According to r2SCAN+U, CuMgFeO3 (Cm) has a calculated smallest valence-to-conduction band separation at the same k-point of 1.06 eV. At the r2SCAN+rVV10 level, GaC3N5 (Pnma, no. 62) shows a calculated smallest valence-to-conduction band separation at the same k-point of 3.89 eV. At the HSE06 level, rock-salt AgBr shows a calculated smallest valence-to-conduction band separation at the same k-point of 3.77 eV. Experiment gives AgBr (phase not stated) a smallest direct gap of 4.44 eV (4.2 K, exciton peak plus binding energy, optical absorption). At the HSE06 level, LaBO3 (Pnma, no. 62) shows a calculated smallest valence-to-conduction band separation at the same k-point of 6.70 eV, a ρ_calc of 5.31 g/cm^3 and a formation energy ΔEcp relative to the most competing phases of -62 meV per atom. Experimentally, LaBO3 (high-temperature monoclinic, P21/m) has a density of 5.12 g/cm³ (X-ray density). At the r2SCAN+rVV10 level, Mg2La2Te5 (P42/nmc, no. 137) shows a calculated smallest valence-to-conduction band separation at the same k-point of 1.20 eV. According to r2SCAN+rVV10, NbHfLaO5 (Pbca, no. 61) has a calculated smallest valence-to-conduction band separation at the same k-point of 1.66 eV. At the HSE06 level, K2MnH4 (Pnma) shows a calculated smallest valence-to-conduction band separation at the same k-point of 4.09 eV. At the HSE06+D3 level, ordered TlSe0.5S0.5 (P4/mbm, no. 127) shows a calculated smallest valence-to-conduction band separation at the same k-point of 1.20 eV, a calculated SOC-corrected band gap of 0.70 eV, a ρ_calc of 8.33 g/cm^3 and a formation energy ΔEcp relative to the most competing phases of 3 meV per atom. At the HSE06 level, LiNbO3-type InFeO3 shows a calculated smallest valence-to-conduction band separation at the same k-point of 3.77 eV. At the HSE06 level, BiMnLi3Te (R-3m, no. 166) shows a calculated smallest valence-to-conduction band separation at the same k-point of 1.51 eV. At the HSE06 level, AgBO2 (I-4m2, no. 119) shows a calculated smallest valence-to-conduction band separation at the same k-point of 3.49 eV. According to r2SCAN, ThCrS3 (Pnma, no. 62) has a calculated smallest valence-to-conduction band separation at the same k-point of 0.75 eV.